Simulation summary

Crystal; Symmetry; Method; Result
Np2YRb3Te6; C2/m, No. 12; r2SCAN+rVV10; distance to the next valence band of its spin 0.10 eV
GaY4SeS2; P2/m, No. 10; r²SCAN; "field gradient Vzz (Ga) 6.87 ×10²¹ V/m²; field gradient's asymmetry (Ga) 0.05; quadrupole coupling size (Ga) 28.4 MHz; highest NQR line (Ga) 14.2 MHz; field gradient Vzz (Se) 3.89 ×10²¹ V/m²; field gradient's asymmetry (Se) 0.50"
ordered Hf0.8Ti0.2N; I4/m, No. 87; r²SCAN; "shear modulus 167 GPa; Young's modulus 416 GPa; Poisson ratio 0.24; density 12.3 g/cm³; hydrostatic bulk modulus 271 GPa; universal anisotropy index 0.35"
CaLi2SiS4; I-42m, No. 121; r²SCAN; "hole mass (in the ab plane) 0.68 m_e; hole mass (along c) 1.2 m_e"
Au2FeLa5; Pbam, No. 55; r²SCAN; "states at the Fermi level per eV per atom of its element (La 5d) 0.94; states at the Fermi level per eV per atom of its element (La 4f) 0.096; states at the Fermi level per eV per atom of its element (Fe 3d) 0.29; states at the Fermi level per eV per atom of its element (Au 5d) 0.062"
Au2Sc8C3N3; P-3m1, No. 164; r²SCAN; "states at the Fermi level per eV per atom of its element (Sc 3d) 0.55; states at the Fermi level per eV per atom of its element (Au 5d) 0.061; states at the Fermi level per eV per atom of its element (C 2p) 0.52; states at the Fermi level per eV per atom of its element (N 2p) 0.048"
CePbTlCl6; P-31c, No. 163; r2SCAN+U shifted to the HSE06 gap; "onset of direct absorption at 1 per μm 6.18 eV; calculated onset above band gap 1.34 eV; onset of direct absorption at 10 per μm 7.46 eV; direct absorption at 589 nm 0.00 per μm; efficiency of an ideal solar cell 0.5 μm thick by direct absorption 0.0 %"
ZnTlBr3; P1, No. 1; HSE; "calculated least direct gap 4.51 eV; calculated band gap with spin-orbit coupling 4.03 eV; calculated least direct gap with spin-orbit coupling 4.07 eV"